Computed values

Na2Mg2AsSb (space group P4mm); B1WC; calculated VBM–CBM gap 1.5 eV
BaAgIn6 (space group P4/mmm); HSE; calculated VBM–CBM gap 0.0 eV
TiAl3-type NbGa3, +1.6% [001] uniaxial strain, lateral dimensions fixed; HSE; calculated VBM–CBM gap 0.0 eV
Pt5Si (space group P-1, No. 2); HSE; calculated VBM–CBM gap 0.0 eV